Simulation summary

Task: estimate the DFT-HSE06 result for a (113) slab of α-mercuric iodide (I termination above Hg, from the bulk band edges).
Answer: electron affinity χ 4.71 eV

Q: What does DFT-HSE06 give for a (100) slab of GdRbTe4 (P4/nbm, no. 125) (2 Te termination above RbGd, from the bulk band edges)?
A: The electron affinity χ is 3.54 eV.

Task: estimate the DFT-HSE06 result for the (10-10) surface of NaSm3SiS7 (P63) (ending in half a plane of Na over S, from the bulk band edges) (remark: 4f levels left out).
Answer: electron affinity χ 1.65 eV

Q: What does DFT-r2SCAN give for a (110) slab of Zn4O3S (I-42m, no. 121) (Zn termination above 2 O, from the bulk band edges)?
A: The electron affinity χ is 4.38 eV.

Task: estimate the r2SCAN+U result for a (013) slab of FeMgAg2F7 weberite (2 F termination above F, from the bulk band edges).
Answer: electron affinity χ 4.46 eV

Task: estimate the r2SCAN+rVV10 result for the (101) surface of In3AlSb4 (I-42m) (ending in half a plane of In over Sb, from the bulk band edges).
Answer: electron affinity χ 4.08 eV

Q: What does DFT-HSE06 give for a (11-2) slab of Cr2GaRbO8 (C2/m, no. 12) (O termination above O and 2 O, from the bulk band edges)?
A: The electron affinity χ is 5.04 eV.

Q: What does DFT-r2SCAN give for a (10-1) slab of lanthanum dititanate (P21, no. 4) (O termination above O, from the bulk band edges)?
A: The electron affinity χ is 2.79 eV.

Q: What does DFT-HSE06 give for the (11-20) surface of BaPtO3 (P63mc) (ending in O over BaPtO, from the bulk band edges)?
A: The electron affinity χ is 2.46 eV.

Q: What does DFT-HSE06 give for a (010) slab of HfCu2Ba2Se5 (C2/m, no. 12) (HfCu2Ba2Se5 termination above HfCu2Ba2Se5, from the bulk band edges)?
A: The electron affinity χ is 3.52 eV.

Q: What does DFT-r2SCAN give for a (110) slab of ordered In0.75Ga0.25P (P-43m, no. 215) (InGaP2 termination above P, from the bulk band edges)?
A: The electron affinity χ is 4.28 eV.

Q: What does DFT-HSE06 give for the (11-20) surface of Sr4Zn3F14 (P-62m) (ending in F over F and 2 Zn, from the bulk band edges)?
A: The electron affinity χ is 2.26 eV.